First-principles data

monoclinic BiCaMoNaO6 (No. 4) | r²SCAN | total magnetic moment per atom: 0.00 Bohr magnetons per atom